Calculated properties

With harmonic transition-state theory on RPBE//rev-vdW-DF2, we obtain for the surface step cod* → cyclo[CCH2CH2CHCHCH2CH2CH]* + H* on Rh(100) (cod: 1,5-cyclooctadiene) a log10(k_f/s⁻¹) at 200 °C of 8.2, a log10(k_f/s⁻¹) at 300 °C of 9.0, a log10(k_f/s⁻¹) at 400 °C of 9.5, a log10 of the reverse rate constant in s⁻¹ at 300 °C, per site at unit coverages of 6.3 and a log10 of the reaction probability per incident gas molecule at 300 °C of -6.2.
With harmonic transition-state theory on r2SCAN+rVV10//rev-vdW-DF2, we obtain for the reaction Ir(cod)(Cp)* + H* → Ir(cod)* + CpH* on Ir(211) (cod: 1,5-cyclooctadiene) (remark: the same calculation in rev-vdW-DF2 missed its lab check on barriers; an adsorbate's ring lies on the surface, and has nearly left its metal; the saddle is only one stage's, and another may be higher; the barrier may be far too high, as the path may not begin at the reactant's lowest pose; DFT didn't follow the whole path) a log₁₀(k_1/s⁻¹), forward step, per site with θ = 1 for each adsorbed reactant, T = 200 °C of -20.2, a log₁₀(k_1/s⁻¹), forward step, per site with θ = 1 for each adsorbed reactant, T = 300 °C of -14.4 and a log₁₀(k_1/s⁻¹), forward step, per site with θ = 1 for each adsorbed reactant, T = 400 °C of -10.2.
With harmonic transition-state theory on r2SCAN+rVV10//rev-vdW-DF2, we obtain for CH3CH(CH3)OH* → CH3CH(CH2)OH* + H* on Ru(0001) precovered with 4.9 C2H5/nm² (periodic surface cell of 1.02 square nanometres) (remark: the same calculation in rev-vdW-DF2 missed its lab check on clean surfaces' barriers; the layer has a lower arrangement that the search missed; the search may have missed a lower arrangement of the layer; may be too fast, as any rise to the separated fragments isn't counted) a log10(k_f/s⁻¹) at 200 °C of 4.5, a log10(k_f/s⁻¹) at 300 °C of 5.8 and a log10(k_f/s⁻¹) at 400 °C of 6.8.
With harmonic transition-state theory on r2SCAN+rVV10//rev-vdW-DF2, we obtain for the bond scission H2O(a) → OH(a) + H(a) on Mo(321) with an ethylbenzene adlayer of 1.2 molecules/nm² (1.67 nm² cell, PhEt: ethylbenzene) (remark: the same calculation in rev-vdW-DF2 missed its lab check on clean surfaces' barriers) a log10(k_f/s⁻¹) at 200 °C of 10.1, a log10(k_f/s⁻¹) at 300 °C of 10.6, a log10(k_f/s⁻¹) at 400 °C of 10.9 and a log10 of the reverse rate constant in s⁻¹ at 300 °C, per site at unit coverages of -7.1.